{"compound": "β-phase Ga2O3 (C2/m) at a doping level of 1.6×10²¹ cm⁻³ (P substituting for 4.17% of the Ga atoms)", "system": "dopants: neutral and periodic, site neighbors: 4 O, lattice: undoped r2SCAN, site symmetry: m, SOC: off", "method": "HSE06 on r2SCAN geometries", "remark": "not checked against measurements; another form is close in energy, and other methods may prefer it", "calculated mean energy of the P s level in the gap (above the valence band edge) [eV]": 2.78, "calculated bottom of the P s level in the gap (above the valence band edge) [eV]": 2.73, "calculated top of the P s level in the gap (above the valence band edge) [eV]": 2.84, "filling of the P s level in the gap [%]": 100, "share on P of the P s level in the gap [%]": 35}